| compound | symmetry | system | method | remark | IP [eV] | measured |
|---|---|---|---|---|---|---|
| gamma-BrCu | F-43m | (110) facet, 10.1 Å thick film | DFT (LDA) | - | 5.38 | - |
| KF | Fm-3m | (001) surface, 10.8 Å film | TPSS | - | 5.98 | KF (Fm-3m): ionisation energy 10.44 eV (photoelectric threshold) |
| AlP | - | (110) film, about 8 Å thick | revPBE | - | 5.72 | - |
| SSb2Te2 | R3m | two-dimensional crystal, number of layers: 1 | r2SCAN+D3(BJ) | doubtful | 4.95 | - |
| antifluorite Li2S | Fm-3m | (111) surface, 16.5 Å film | DFT-PBEsol | - | 4.66 | - |
| Mo3Te5Se | - | sheet | HSE06@PBE | doubtful | 5.09 | - |
| SSeZr | P3m1 | two-dimensional crystal, 2L | PBE+D3(BJ) | doubtful | 5.78 | - |
| Zn2STe | R3m | (11-20) surface, 6.1 Å film | DFT (LDA) | - | 5.71 | - |
| ordered AlP0.2As0.6Sb0.2 | R3m | (11-20) facet, 4.0 Å thick film | DFT (LDA) | - | 5.77 | - |
| B2InN3 | R-3c | two-dimensional crystal, 2L | PBE+D2 | - | 5.45 | - |
| rhombohedral CrCl3 | R-3 | sheet, 1 layer | PBE+D2 | - | 6.61 | - |
| ordered InP0.5As0.5 | I-42d | (110) facet, 17.2 Å thick film | DFT-r2SCAN | - | 5.23 | - |